We ran PBE on a neutral Sb vacancy in Pd2InSb (P4/mmm) (32-atom cell) and found that its density of states within about 0.4 eV of the Fermi energy is 0.399 states/eV per atom.
We ran PBE+D3(BJ) on ordered WSe1.75S0.25 (R3m) and found that its volume is 19.6 Å3/atom.
We ran r2SCAN on the α-Bi2Pd(001) surface (22.4 Å film) and found that its E_vac − EF is 4.20 eV.
We ran PBE on a (100) thin film of AlGa2Ta (about 8 Å thick, with In for the outermost Al) and found that its E_vac − EF is 4.18 eV.
When IrO3Ti (R3c) is calculated with PBE, the volume is 11.0 Å3/atom.
When a neutral gallium vacancy (V_Ga) in Al2GaSb3 (P3m1) (24-atom cell, from the pure elements) is calculated with PBEsol (remark: doubtful), the ΔEf is 2.12 eV.
We ran PBE on the (001) face of reidite (O4SiZr) (10.5 Å film) (remark: doubtful: it includes the strain energy of another functional's geometry) and found that its surface energy per unit area is 0.80 J/m^2.
When a neutral tellurium vacancy (V_Te) in ordered MoSSe0.5Te0.5 (P3m1) (24-atom cell, from the pure elements) is calculated with PBE+D2 (remark: doubtful: it includes the strain energy of another functional's geometry), the ΔEf is 1.47 eV.
When the Cu5Ir(100) surface (C2/m) (12.5 Å film) is calculated with PBE, the E_vac − EF is 5.07 eV.
We ran PBE+D3(BJ) on a neutral hafnium-on-zirconium antisite defect (Hf_Zr) (site 1 of 3) in ordered Hf0.25Zr0.75S0.25Se1.75 (P3m1) (36-atom cell) and found that its mean radial shift ⟨Δr⟩ of the defect's first neighbours (negative if inward) is -0.016 Å and its max. displacement of host atoms is 0.024 Å.
When a 2D sheet of Be2IP (R3m) (3 layers) is calculated with LDA (remark: doubtful), the electron affinity χ is 5.31 eV.
When the Ba2O4Ti(001) surface (I4/mmm) (20.2 Å film) is calculated with PBE, the surface energy per unit area is 0.34 J/m^2.
We ran PBE on a neutral aluminum vacancy (V_Al) in AlGa2N3 (P63mc) (48-atom cell) and found that its highest spin magnetic moment among all atomic sites is 0.518 μB.
When a sheet of Zr2TiSnN4Cl4 (Fmm2) (1 layer) is calculated with HSE06, the ionization potential (IP) is 7.34 eV.
We ran PBEsol on In substituting for Zn in ScZnAlO4 (R3m) (under -3% of biaxial strain in the (0001) plane (on the ordered crystal's own axes), 1 in 4) and found that its ΔE_sub is 2.00 eV.
We ran PBE on the (010) surface of TaNbN2 (Pmc21) (11.5 Å film) and found that its surface energy per unit area is 0.95 J/m^2.